Compound & System & Theory & Remark & Result \\
\hline
a-GaZnO (Ga:Zn = 2:1) & O atom (bonded to 2 Ga and 1 Zn; 3.90 Å from the defect) at an O vacancy (charge +2; the missing O was bonded to 3 Ga; nearest metals Ga at 2.0 Å, Ga at 2.5 Å, Ga at 3.1 Å, Ga at 3.5 Å and Ga at 3.5 Å) & HSE06 on r2SCAN geometries & such values missed their lab check; a learned potential made the glass & ¹⁷O C_Q 5.47 MHz \\
amorphous In-Ga oxide (In:Ga = 1:5) & O atom (bonded to 1 In and 2 Ga; 2.66 Å from the defect) at an O vacancy with one H 4.1 Å away (charge +1; as H on metal; the missing O was bonded to 3 Ga; the metals nearest to the vacant site are Ga at 2.2 Å, Ga at 2.6 Å, Ga at 2.9 Å, Ga at 3.1 Å and Ga at 3.1 Å) & r2SCAN & such values missed their lab check; a learned potential made the glass & ¹⁷O C_Q -3.93 MHz; quadrupolar asymmetry 0.83 \\